First-principles data

With DFT-r2SCAN, we obtain for Ag<sub>8</sub>Ca<sub>3</sub>Sr (R3m) an atomic volume of 22.6 Å³ per atom.

With DFT-r2SCAN, we obtain for GdYO2Te (I4mm) an electron eff. mass (ab plane) of 1.2 m0.

With DFT-r2SCAN, we obtain for CrNb<sub>5</sub>Ru<sub>4</sub> (P4/mmm) an electric field gradient V<sub>zz</sub> at Cr of 2.87 ×10²¹ V/m², a quadrupole asymmetry parameter for chromium of 0.00, a modulus of the chromium nuclear quadrupole coupling e²Qq/h of 10.4 MHz and a highest-frequency Cr NQR line of 5.21 MHz.

Calculations on CuPd<sub>2</sub>Ti (P4/mmm) with DFT-r2SCAN yield a PDOS(E<sub>F</sub>) of titanium 3d orbitals per eV per atom of Ti of 0.91, a PDOS(E<sub>F</sub>) of palladium 4d orbitals per eV per atom of Pd of 0.14 and a PDOS(E<sub>F</sub>) of copper 3d orbitals per eV per atom of Cu of 0.049.

With DFT-r2SCAN, we obtain for Cu<sub>2</sub>GeS<sub>2</sub>Se (Imm2) a B/G of 2.25, a speed of sound (longitudinal) of 4.98 km/s, a S-wave velocity V<sub>S</sub> of 2.63 km/s, a v<sub>m</sub> of 2.94 km/s, a Debye temperature of 326 K and a lower limit of lattice thermal conductivity of 0.79 W/(m·K).

Calculations on LaPdAg4 (F-43m) with DFT-r2SCAN yield a modulus of rigidity (G) of 27.2 GPa, a Young's modulus (Y) of 74.3 GPa, a Poisson ratio (ν) of 0.37, a density of 9.45 g/cm³, a hydrostatic bulk modulus of 93.6 GPa and a universal anisotropy index A^U of 0.00.

With DFT-r2SCAN, we obtain for Ba<sub>2</sub>CuPt<sub>3</sub>Si<sub>4</sub> (P-4m2) a reflectance at 450 nm of 44 %, a reflectance at 550 nm of 55 %, a reflectance at 633 nm of 62 % and a reflectance at 650 nm of 62 %.

With DFT-r2SCAN, we obtain for Ag<sub>2</sub>IrSc<sub>3</sub> (Cmmm) a modulus of rigidity (G) of 36.6 GPa, a Young's modulus (Y) of 98.6 GPa, a Poisson ratio (ν) of 0.35, a density of 8.02 g/cm³, a hydrostatic bulk modulus of 108 GPa and a universal anisotropy index A^U of 0.70.

Calculations on Ir<sub>3</sub>PdTi<sub>4</sub> (Pmma) with DFT-r2SCAN yield an average imaginary part of the interband relative permittivity (800–2500 nm) of 44.

Calculations on RbTl2SeF (P21/m) with r2SCAN+rVV10 yield a m<sub>e</sub>* of 0.45 m0.

Calculations on Zr2AgGa2 (C2/m) with DFT-r2SCAN yield a ΔE<sub>f</sub> of -0.48 eV atom⁻¹.

With r2SCAN+U, we obtain for Rb4PbCu3F12 (Im-3m) a mean Bader atomic volume of rubidium of 23.5 Å³, a mean Bader atomic volume of lead of 19.1 Å³, a mean Bader atomic volume of copper of 8.9 Å³ and a mean Bader atomic volume of fluorine of 14.1 Å³.

With DFT-r2SCAN, we obtain for CaRuO4 (P-1) a hole mass m<sub>h</sub> at 6° off the b-axis of 4.8 m0, a hole band mass in a direction inclined at 10° to [100] of 16 m0 and a m<sub>h</sub>* (5° from c*) of 45 m0.

Calculations on Cs3PaF8 (C2/c) with DFT-r2SCAN yield a mean Bader atomic volume of cesium of 36.6 Å³, a mean Bader atomic volume of protactinium of 14.3 Å³ and a mean Bader atomic volume of fluorine of 16.4 Å³.

With DFT-r2SCAN, we obtain for O<sub>6</sub>SeSr<sub>3</sub> (P2<sub>1</sub>/c) a mean Bader charge on strontium atoms of 1.61 e, a mean Bader charge on selenium atoms of 2.90 e and a mean Bader charge on oxygen atoms of -1.29 e.

Calculations on AlHgInSe<sub>2</sub>Te<sub>2</sub> (P1) with r2SCAN+rVV10 yield an atomic volume of 30.2 Å³ per atom.